Ag2CuPO4 (No. 1) was studied in r2SCAN, where its root-mean-square displacement of Ag along one axis at 0 K equals 0.049 Å, its root-mean-square displacement of Cu along one axis at 0 K equals 0.047 Å, its root-mean-square displacement of P along one axis at 0 K equals 0.043 Å and its root-mean-square displacement of O along one axis at 0 K equals 0.064 Å.

Within r2SCAN, KBPO4F (No. 9) is found to have a root-mean-square displacement of K along one axis at 0 K of 0.063 Å, a root-mean-square displacement of B along one axis at 0 K of 0.053 Å, a root-mean-square displacement of P along one axis at 0 K of 0.042 Å, a root-mean-square displacement of O along one axis at 0 K of 0.059 Å and a root-mean-square displacement of F along one axis at 0 K of 0.065 Å.

Within r2SCAN, BiAlO3 (Pmc21) is found to have a root-mean-square displacement of Bi along one axis at 0 K of 0.031 Å, a root-mean-square displacement of Al along one axis at 0 K of 0.043 Å and a root-mean-square displacement of O along one axis at 0 K of 0.055 Å.

Cu2Ga2Se3S (No. 5) was studied in r2SCAN, where its root-mean-square displacement of Cu along one axis at 0 K equals 0.053 Å, its root-mean-square displacement of Ga along one axis at 0 K equals 0.043 Å, its root-mean-square displacement of Se along one axis at 0 K equals 0.041 Å and its root-mean-square displacement of S along one axis at 0 K equals 0.049 Å.